RPBE//r2SCAN+rVV10 predicts that the etch step (*O)3SiF + HF(g) + HF(g) → (*O)2SiF2 + *OH + HF(g) (HF breaking the Si-O back bond, with a second HF as the proton's relay) on amorphous SiO2 with an OH coverage of 4.1 nm⁻² (initial bond lengths at one Si site: Si–F 1.59 Å, Si–O 1.60, 1.62, 1.63 Å, cell area 1.45 nm²) (remark: r2SCAN+rVV10 missed its lab check on barriers; a higher saddle may lie on the way; one patch of a glass that a learned potential made; one site of one small amorphous model; the reference surface relaxed to a lower form; the surface is metastable, as it has a lower form) has an intrinsic activation energy (relative to the adsorbed reactant) of 1.22 eV, a TS energy relative to separated reactants of 0.45 eV and a reverse activation barrier relative to the adsorbed products of 1.41 eV.